Computed values

ZrSe3(001) (P2_1/m)/Te(10-10) (P3_121) / r²SCAN+rVV10 with HSE06 band edges / valence band offset Ev(ZrSe3) − Ev(Te): -0.97 eV / conduction band offset Ec(ZrSe3) − Ec(Te): -0.43 eV
ZnO2H2(001) (P2_12_12_1)/ScNbO4(010) (P2/c) / r²SCAN+rVV10 with HSE06 band edges / valence band offset Ev(ZnO2H2) − Ev(ScNbO4): 0.21 eV / conduction band offset Ec(ZnO2H2) − Ec(ScNbO4): -0.01 eV